First-principles data

Compound, Space group, Case, Functional, Remark, Result
B6N5Sb, "R32, No. 155", -, rev-vdW-DF2, -, calculated density 3.089 g/cc; average nearest-neighbor distance ⟨d_NN⟩ 1.548 Å; lattice constant a 4.739 Å; c-axis length 21.28 Å; mean distance between the antimony site and the 3 closest atoms 1.966 Å
BCT-zinc monoxide, -, -, LDA (VWN), doubtful: it includes the strain energy of another functional's geometry, E − E_WZ 37.16 meV atom⁻¹
CoPdGe2, "P2_1, No. 4", -, SevenNet-l3i5 (machine-learned potential), -, "G_H 22.52 GPa; VRH Young's modulus 63.30 GPa; Hill-averaged Poisson ratio 0.406; speed of sound (longitudinal, polycrystalline) 3.992 km/s; polycrystalline transverse sound velocity 1.592 km/s; Debye temperature from elastic constants 220.1 K"
HfTiSi2N4O2, "P1, No. 1", -, GGA-PBE, -, cell volume per atom 14 Å³ per atom
MgMn2SbBi, "P3m1, No. 156", -, optB88-vdW, doubtful: it includes the strain energy of another functional's geometry, formation enthalpy 0.4 eV per atom
Sn2SeS, -, "sheet, on the lattice of Ge2SeS", GGA-PBE, -, calculated minimum direct band gap 1.335 eV
ZrSi3O8, "C2, No. 5", -, GGA-PBEsol, -, calculated minimum direct band gap 5.262 eV
Ge3HfSn2O9, "P4mm, No. 99", in the unit cell of Ge3HfTi2O9, rVV10, -, average nearest-neighbor distance ⟨d_NN⟩ 2.047 Å; average distance from the Sn site to its first coordination shell 1.937 Å
Mg2Zn3S4Se, R3m, -, mBJ, -, calculated minimum direct band gap 3.313 eV
Li2AuIn, "F-43m, No. 216", pressurized to 5 GPa, LDA, -, density of states N(E) averaged over approximately E_F ± 0.2 eV 0.280 states/eV per atom; ⟨v_F⟩ 11.18 10⁵ m/s
W3Se5S, -, sheet, PET-OMat-S (machine-learned potential), -, formation enthalpy -0.6 eV per atom
ordered Sn0.5Si0.125Ge0.375, "Pm, No. 6", -, PET-OMat-S (machine-learned potential), -, formation enthalpy 0.1 eV per atom
Mg2Cu3Zn, "R-3m, No. 166", -, r²SCAN, doubtful: it includes the strain energy of another functional's geometry, formation enthalpy -0.2 eV per atom
Pb2HfSnO6, "P4mm, No. 99", ordered P4mm structure with 33% unlike-atom pairs, r²SCAN, -, cell volume per atom 14 Å³ per atom
InGa2P3, "Cmc2_1, No. 36", -, GGA-PBE, -, cell volume per atom 23 Å³ per atom
tungsten triselenide, "P6/mmm, No. 191", -, GGA-PBEsol, -, density of states N(E) averaged over approximately E_F ± 0.4 eV 0.710 states/eV per atom